Simulation summary

With HSE06, we obtain for Hf on Mo's site beside O on S's site in free-standing monolayer 2H-MoS2 (remark: such sites, shapes and spins missed their lab check) a Bader charge of the Hf atom (charge 0) of 2.10 e, a distance from the O atom to its nearest neighbour, Mo (charge 0) of 2.02 Å, a Bader charge of the O atom (charge 0) of -1.16 e, a net spin moment (charge -1) of 1 μB, a distance from the Hf atom to its nearest neighbour, O (charge -1) of 2.06 Å and a Bader charge of the Hf atom (charge -1) of 2.08 e. With LAK, we obtain for Hf on Mo's site in a stack of monoclinic HfO2(010) between Mo(110) electrodes with 5.6 more O per nm² (in the electrode's outer plane at interface 1, at a site bonded to 9 Mo + 2 O, 9.4×10¹³ per cm²) (remark: one site in one model) a Bader charge of the Hf atom of 1.78 e.